Q: What does PBE+D3(BJ) give for Nb2S3Te in Pmn21?
A: The cell parameter a is 3.281 Å, the b lattice parameter is 5.897 Å and the lattice constant c is 12.77 Å.